Computed values

Calculations on Si substituting for As (site 5 of 5) in In6AlP2As5 [R3m] (20% Si) with DFT (r2SCAN) yield an a-axis lattice constant of 4.231 Å, a unit cell dimension c of 72.92 Å, an avg. dopant–NN distance (4 neighbors) of 2.561 Å and a change in average atomic volume of 0.220 %.
With DFT (r2SCAN), we obtain for Li_Zn in ordered Cs0.5Rb1.5ZnSn [Pm] (1 in 8) an a-axis lattice constant of 6.899 Å, a b-axis length of 6.789 Å, a unit cell dimension c of 7.384 Å, an avg. dopant–NN distance (2 neighbors) of 2.713 Å and a change in average atomic volume of 0.686 %.
Calculations on La2AgGa2 [P4/mbm] with DFT (r2SCAN) yield an a-axis lattice constant of 7.279 Å, a unit cell dimension c of 4.743 Å, a calculated density of 6.941 g/cc, a mean nearest-neighbour (NN) spacing of 2.909 Å and a separation of the closest pair of atoms of 2.716 Å.
Calculations on Pd_Ag (13-fold site) in Ca2ScAg3 [P4/mmm] (8.33% Pd) with DFT (r2SCAN) yield an a-axis lattice constant of 3.546 Å, a unit cell dimension c of 10.93 Å, an avg. dopant–NN distance (13 neighbors) of 3.186 Å and a change in average atomic volume of -0.995 %.
With DFT (r2SCAN), we obtain for Ti5Ru4Cu [P4/m] an a-axis lattice constant of 6.839 Å, a unit cell dimension c of 3.075 Å, a calculated density of 8.163 g/cc, a mean nearest-neighbour (NN) spacing of 2.650 Å and a separation of the closest pair of atoms of 2.649 Å.
Calculations on ordered Mg0.25Cd0.75S0.375Se0.625 [Cm] with DFT (r2SCAN) yield an a-axis lattice constant of 28.51 Å, a b-axis length of 4.245 Å and a unit cell dimension c of 7.352 Å.
With DFT (r2SCAN), we obtain for Ga12Al6ON14As3 [P31m] an a-axis lattice constant of 5.698 Å and a unit cell dimension c of 16.46 Å.
With DFT (r2SCAN), we obtain for Zn_Fe (next to 5 Co and 3 Fe) in Fe5Co3 [R-3m] (1 in 20) an a-axis lattice constant of 4.015 Å, a unit cell dimension c of 19.67 Å, an avg. dopant–NN distance (8 neighbors) of 2.491 Å and a change in average atomic volume of 0.380 %.
With DFT (r2SCAN), we obtain for Y2Re3NiSi4 [P-4m2] an a-axis lattice constant of 4.021 Å, a unit cell dimension c of 10.21 Å, a calculated density of 9.127 g/cc, a mean nearest-neighbour (NN) spacing of 2.545 Å and a mean interatomic distance between rhenium and its 4 nearest neighbouring atoms of 2.420 Å.
With DFT (r2SCAN), we obtain for Cd_Ag in BaAgSb [P63/mmc] (1 in 8) an a-axis lattice constant of 4.876 Å, a unit cell dimension c of 9.346 Å, an avg. dopant–NN distance (3 neighbors) of 2.851 Å and a change in average atomic volume of 0.765 %.
Calculations on N_C (site 5 of 6) in HfTa2Nb3C6 [P3m1] (1 in 24) with DFT (r2SCAN) yield an a-axis lattice constant of 3.180 Å, a unit cell dimension c of 15.59 Å, an avg. dopant–NN distance (6 neighbors) of 2.304 Å and a change in average atomic volume of -0.113 %.
With DFT (r2SCAN), we obtain for Nb3Ge2 [P4/mbm] an a-axis lattice constant of 6.851 Å and a unit cell dimension c of 3.564 Å.
Calculations on AgSbTe2 [C2/m] with DFT (r2SCAN) yield an a-axis lattice constant of 7.522 Å, a b-axis length of 4.327 Å, a unit cell dimension c of 7.402 Å, a calculated density of 7.116 g/cc, a mean nearest-neighbour (NN) spacing of 3.018 Å and a conventional unit-cell parameter β of 110.1 deg. Experimentally, AgSbTe2 (Fm-3m) has a density of 7.12 g/cm³ (composition possibly Ag19Sb29Te52).
With DFT (r2SCAN), we obtain for Cl_I (site 3 of 3) in Ba4PI5 [P-1] (1 in 15) an a-axis lattice constant of 4.917 Å, a b-axis length of 9.592 Å, a unit cell dimension c of 10.99 Å, an avg. dopant–NN distance (3 neighbors) of 3.037 Å and a change in average atomic volume of -0.588 %.
With DFT (r2SCAN), we obtain for Zn_Al in Ti2Pd9Al [P4/mmm] (1 in 4) an a-axis lattice constant of 3.891 Å, a unit cell dimension c of 11.64 Å, an avg. dopant–NN distance (12 neighbors) of 2.767 Å and a change in average atomic volume of 0.085 %.
Calculations on ordered NiGe0.5Si0.5 [P21/m] with DFT (r2SCAN) yield an a-axis lattice constant of 5.233 Å, a b-axis length of 3.366 Å, a unit cell dimension c of 5.723 Å, a calculated density of 7.186 g/cc, a mean nearest-neighbour (NN) spacing of 2.292 Å and a conventional unit-cell parameter β of 90.05 deg.
Calculations on W_Fe in hexagonal Fe3Sn (1 in 18) with DFT (r2SCAN) yield an a-axis lattice constant of 5.516 Å, a unit cell dimension c of 4.358 Å, an avg. dopant–NN distance (12 neighbors) of 2.733 Å and a change in average atomic volume of 1.254 %.
Calculations on RbGaH [C2/m] with DFT (r2SCAN) yield an a-axis lattice constant of 8.299 Å, a b-axis length of 4.825 Å, a unit cell dimension c of 7.694 Å, a calculated density of 3.604 g/cc and a mean interatomic distance between rubidium and its 4 nearest neighbouring atoms of 2.872 Å.
Calculations on Ca_Mg in Rb2MgMnF6 [P4/mmm] (1 in 4) with DFT (r2SCAN) (remark: not the ground state) yield an a-axis lattice constant of 5.928 Å, a unit cell dimension c of 4.195 Å, an avg. dopant–NN distance (6 neighbors) of 2.211 Å and a change in average atomic volume of 3.483 %.
Calculations on ordered Cs0.5Rb0.5MgSb [P4mm] with DFT (r2SCAN) yield an a-axis lattice constant of 4.918 Å and a unit cell dimension c of 8.837 Å.
With DFT (r2SCAN), we obtain for Hf_V in paramontroseite VO2 [Pnma] (1 in 8) an a-axis lattice constant of 9.451 Å, a b-axis length of 2.914 Å, a unit cell dimension c of 4.835 Å, an avg. dopant–NN distance (6 neighbors) of 2.057 Å and a change in average atomic volume of 5.171 %.
With DFT (r2SCAN), we obtain for Ta2NiGe [P21/m] an a-axis lattice constant of 5.114 Å, a b-axis length of 3.606 Å, a unit cell dimension c of 7.058 Å, a calculated density of 13.40 g/cc, a mean nearest-neighbour (NN) spacing of 2.451 Å and a conventional unit-cell parameter β of 110.1 deg.
Calculations on AgHS [C2/m] with DFT (r2SCAN) yield an a-axis lattice constant of 7.616 Å, a b-axis length of 4.390 Å and a unit cell dimension c of 6.121 Å.
Calculations on Lu_Y in Y2Co3ZnGe4 [C222] (1 in 6) with DFT (r2SCAN) yield an a-axis lattice constant of 5.723 Å, a b-axis length of 5.724 Å, a unit cell dimension c of 9.879 Å, an avg. dopant–NN distance (17 neighbors) of 3.152 Å and a change in average atomic volume of -0.522 %.
With DFT (r2SCAN), we obtain for Hg_Cu (site 1 of 2) in Cu3AsS4 [Pmn21] (1 in 12) an a-axis lattice constant of 7.513 Å, a b-axis length of 6.448 Å, a unit cell dimension c of 6.181 Å, an avg. dopant–NN distance (4 neighbors) of 2.559 Å and a change in average atomic volume of 3.422 %.
Calculations on In_Co in Co [Fm-3m] (1 in 27) with DFT (r2SCAN) yield an a-axis lattice constant of 3.549 Å, an avg. dopant–NN distance (12 neighbors) of 2.589 Å and a change in average atomic volume of 2.945 %.
Calculations on In2Al2AsSb3 [Pm] with DFT (r2SCAN) yield an a-axis lattice constant of 7.210 Å, a b-axis length of 4.391 Å and a unit cell dimension c of 7.656 Å.
Calculations on PtCuBi2 [P-3m1] with DFT (r2SCAN) yield an a-axis lattice constant of 4.407 Å, a unit cell dimension c of 5.304 Å, a calculated density of 12.59 g/cc, a mean nearest-neighbour (NN) spacing of 2.749 Å and a mean interatomic distance between copper and its 8 nearest neighbouring atoms of 2.833 Å.
With DFT (r2SCAN), we obtain for Hf5Co4Pd [P4/mmm] an a-axis lattice constant of 3.179 Å, a unit cell dimension c of 16.21 Å, a calculated density of 12.51 g/cc, a mean nearest-neighbour (NN) spacing of 2.756 Å and a separation of the closest pair of atoms of 2.739 Å.
With DFT (r2SCAN), we obtain for NbVN2 [P-6m2] an a-axis lattice constant of 2.879 Å and a unit cell dimension c of 16.08 Å.
With DFT (r2SCAN), we obtain for IrAl3 [Cmcm] an a-axis lattice constant of 4.269 Å, a b-axis length of 7.395 Å, a unit cell dimension c of 7.738 Å, a calculated density of 7.428 g/cc, a mean nearest-neighbour (NN) spacing of 2.509 Å and a mean interatomic distance between iridium and its 11 nearest neighbouring atoms of 2.660 Å.
With hybrid DFT (HSE06), we obtain for alpha-cristobalite SiO2 [P41212] an a-axis lattice constant of 5.064 Å and a unit cell dimension c of 7.077 Å. As measured, it has a = 4.979 Å (cristobalite (tetragonal)).